[MACE-MPA-0 (machine-learned potential)] Cd1 Ge1 O6 Te1 [P-31c]: V/N = 12.5 Å3/atom
[PET-OMat-S (machine-learned potential)] Au1 In1 S2 [P42/m]: V/N = 34.6 Å3/atom